Computed values

tetragonal Sr2ZnO2Cl2 in I4/mmm, tetragonal / DFT-HSE06 / theoretical minimum direct energy gap: 5.09 eV
SrCaAl4O8 in Imm2 / DFT-r2SCAN / ρ_calc: 3.40 g/cm^3 / decomposition energy (negative if stable): 6 meV/atom / atomization energy per atom: 6.25 eV/atom